Formula	Method	Result	measured
B2 magnesium telluride	HSE06	crystallographic density D$_{x}$ 5.00 g/cm3; decomposition energy ΔE$_{d}$ (compound minus competing phases) 638 meV/atom	MgTe (wurtzite, P63mc): density = 3.85 g/cm³
elpasolite cesium lithium yttrium bromide	r²SCAN+rVV10	volume 32.9 Å3/atom	-